r2SCAN with spin–orbit coupling gives electrons in the conduction band of Rb2ScSi4O10F (space group I4/m, No. 87) a highest power factor over relaxation time (300 K) of 3.8 ×10¹⁰ W/(m K² s), a highest power factor over relaxation time (600 K) of 9.4 ×10¹⁰ W/(m K² s) and a highest power factor over relaxation time (900 K) of 15 ×10¹⁰ W/(m K² s).